| Crystal | Space group | Case | Functional | δ_IS (Sb, rel. to InSb) [mm/s] | Sb quadrupole interaction eQV_zz [mm/s] | Electric field gradient (EFG) V_zz at antimony nuclei [×10²¹ V/m²] | Electric field gradient asymmetry η at the antimony nucleus |
|---|---|---|---|---|---|---|---|
| Pd4Pt4Sb | I4/mmm, No. 139 | 121Sb Mössbauer spectrum | DFT-r2SCAN | 1.84 | -0.99 | 2.26 | 0.00 |
| Sr6Bi2SbI3 | C2/m | 121Sb Mössbauer spectrum | r²SCAN+rVV10 | 1.53 | -2.50 | 5.70 | 0.00 |
| Y6Sb2Te3Se | C2/m | 121Sb Mössbauer spectrum | r²SCAN+rVV10 | 1.72 | 0.63 | 1.45 | 0.99 |
| RuSb2O6 | P42/mnm | 121Sb Mössbauer spectrum | DFT-r2SCAN | 4.80 | 1.75 | -3.99 | 0.89 |
| BaPd2SnSb | P4/nmm, No. 129 | 121Sb Mössbauer spectrum | DFT-r2SCAN | 0.93 | -2.69 | 6.13 | 0.00 |
| Na3Bi2SbTe6 | C2/m, No. 12 | 121Sb Mössbauer spectrum | r²SCAN+rVV10 | -7.25 | -0.59 | 1.34 | 0.21 |
| AgNiSbS3 | P212121 | 121Sb Mössbauer spectrum | DFT-r2SCAN | -4.46 | 11.70 | -26.7 | 0.45 |
| YMgSb | I4/mmm, No. 139 | 121Sb Mössbauer spectrum | r²SCAN+rVV10 | 1.72 | -0.89 | 2.03 | 0.00 |
| Sc4GaSbN | Cmcm, No. 63 | 121Sb Mössbauer spectrum | DFT-r2SCAN | 1.79 | 2.27 | -5.19 | 0.23 |
| InSbO4 | I41md | 121Sb Mössbauer spectrum | DFT-r2SCAN | 7.92 | -5.74 | 13.1 | 0.19 |
| Sc2SiSb | Cmcm, No. 63 | 121Sb Mössbauer spectrum | DFT-r2SCAN | 1.13 | -1.54 | 3.51 | 0.57 |
| schafarzikite-type MgSb2O4 | - | 121Sb Mössbauer spectrum | DFT-r2SCAN | -2.56 | 16.97 | -38.7 | 0.16 |
| RuSbO4 | I41md, No. 109 | 121Sb Mössbauer spectrum | DFT-r2SCAN | 5.92 | 2.72 | -6.21 | 0.02 |
| YNiSb | P63/mmc | 121Sb Mössbauer spectrum | DFT-r2SCAN | 2.60 | -0.42 | 0.97 | 0.00 |
| Th3P4-type Th3Sb4 | - | 121Sb Mössbauer spectrum | r²SCAN+rVV10 | 0.90 | 1.34 | -3.06 | 0.00 |
| Zr3Sn4Sb2 | C2, No. 5 | 121Sb Mössbauer spectrum | DFT-r2SCAN | -0.14 | 6.53 | 14.9 | 0.98 |
| Na2AgSbI6 | R3, No. 146 | 121Sb Mössbauer spectrum | r²SCAN+rVV10 | -8.33 | -0.18 | 0.42 | 0.00 |
| K2SrCdBiSb | Pmc21 | 121Sb Mössbauer spectrum | r²SCAN+rVV10 | 0.82 | 8.30 | -18.9 | 0.82 |
| La4Sb2AsN2 | C2/m, No. 12 | 121Sb Mössbauer spectrum | r²SCAN+rVV10 | -0.17 | -12.79 | 29.2 | 0.82 |
| Ba3Sb2O8 | R-3m, No. 166 | 121Sb Mössbauer spectrum | DFT-r2SCAN | 6.26 | 0.60 | -1.37 | 0.00 |
| strontium metaantimonate | P63/mcm, No. 193 | 121Sb Mössbauer spectrum | DFT-r2SCAN | 8.00 | -1.73 | 3.95 | 0.00 |
| La2Pd2GeSb | P-6m2 | 121Sb Mössbauer spectrum | DFT-r2SCAN | 1.96 | 4.52 | -10.3 | 0.00 |
| Pd3Ag2Sb2 | R-3m | 121Sb Mössbauer spectrum | DFT-r2SCAN | -0.57 | -3.68 | 8.40 | 0.00 |
| Ti6GeSb2 | P-62m, No. 189 | 121Sb Mössbauer spectrum | DFT-r2SCAN | 2.28 | -2.06 | 4.70 | 0.00 |